Calculated properties

SrAgAuSiTe3Se (P1); SG4 (remark: doubtful: the cell and its end members may not have kept one structure); formation energy referenced to the P1 phases of SrAg2SiTe3Se and SrAu2SiTe3Se -9.447 meV/atom